Simulation summary

According to HSE06 hybrid DFT, Cd7STe6 [R3m, no. 160] (+1% equibiaxial strain in (0001), other strain components zero) has a calculated E_gap of 1.2 eV.